{"compound": "bare TiN(100) slab", "system": "MoCl5 adsorbed on a full inhibitor layer of 1-octanethiol (bound by OctSH → C8H17S* + ½ H2; 5.6 per nm²), less one molecule per cell,, 1.78 nm² cell", "method": "optB88-vdW//r²SCAN+rVV10", "remark": "not checked against measurements; the adsorbed precursor is ionized, so this holds only at about one per cell; the reference layer relaxed to a lower form", "molecular E_ads, negative for exothermic adsorption [eV]": -1.14}
{"compound": "(2×1) oxygen-covered W(110) surface (½ ML in threefold sites)", "system": "MoOCl4 adsorbed, 1.13 nm² cell", "method": "r²SCAN+rVV10", "remark": "not checked against measurements; a structure isn't fully relaxed; includes a rearrangement of the surface", "molecular E_ads, negative for exothermic adsorption [eV]": -2.95}
{"compound": "amorphous HfO2 with 6.7 OH/nm²", "system": "trichloro(cyclopentadienyl)hafnium adsorbed on a full inhibitor layer of aniline (bound by aniline + OH* → C6H6N* + H2O; 4.2 per nm²), 1.19 nm² cell", "method": "optB88-vdW//r²SCAN+rVV10", "remark": "not checked against measurements; one patch of a glass that a learned potential made", "molecular E_ads, negative for exothermic adsorption [eV]": -0.75}
{"compound": "amorphous SiO2 with 4.1 OH/nm²", "system": "tetrakis(dimethylamido)hafnium adsorbed on a full inhibitor layer of octylphosphonic acid (bound by OctPO3H2 + OH* → PC8H18O3* + H2O; 4.1 per nm²), 1.45 nm² cell", "method": "rev-vdW-DF2//r²SCAN+rVV10", "remark": "not checked against measurements; one patch of a glass that a learned potential made; the slab has a lower form", "molecular E_ads, negative for exothermic adsorption [eV]": -0.67}
{"compound": "clean Ru(0001)", "system": "H2 adsorbed on a full inhibitor layer of 2,2,6,6-tetramethyl-3,5-heptanedione (enol) (bound by Hthd → C11H19O2* + ½ H2; 1.9 per nm²), 1.57 nm² cell", "method": "optB88-vdW//r²SCAN+rVV10", "remark": "r2SCAN+rVV10 missed its lab check on layers' densities and losses", "molecular E_ads, negative for exothermic adsorption [eV]": -0.41}